| Formula | System | Method | Remark | Result |
|---|---|---|---|---|
| amorphous Si2N2O with 1.7 × 10¹⁴ NH2/cm², 3.4 × 10¹⁴ OH/cm² and 3.4 × 10¹⁴ NH/cm² | etch step (*NH)2(*O)Si(OH) + HF(g) → (*NH)2SiF(OH) + *OH (HF breaking the Si-O back bond, with a neighbouring group of the surface as the proton's relay), reacting Si: initial d(Si-O) = 1.62, 1.66 Å, d(Si-N) = 1.70, 1.73 Å, 1.66 Å bond broken, 1.18 nm² supercell | r²SCAN+rVV10 | one patch of a glass that a learned potential made; one site of one small amorphous model; the saddle covers only a later part of the step; the surface is metastable, as it has a lower form | dipole change Δμ per cell along the outward surface normal (TS minus starting surface) -0.05 e Å; q_Hirshfeld(reacting O, TS) -0.22 e; q_Hirshfeld(reacting N, TS) -0.26 e; q_Hirshfeld(reacting Si, TS) 0.48 e; q_Hirshfeld(reacting F, TS) -0.27 e |
| substitutional N at the O site in low-density amorphous InGaZnO4 (ρ = 4.75 g/cm³) | on O site, pre-defect bond distances to Ga/Zn/Zn = 1.80/1.91/2.10 Å | hybrid DFT (HSE06) | a learned potential made the glass; not checked against measurements, and a related check on crystals missed; a single hole may be bound too weakly; one site in one model | (+1/0) defect level below the bottom of the conduction band 1.43 eV; (0/-1) defect level below the bottom of the conduction band 0.54 eV; (+1/0) defect level above the top of the valence band 1.27 eV; (0/-1) defect level above the top of the valence band 2.17 eV |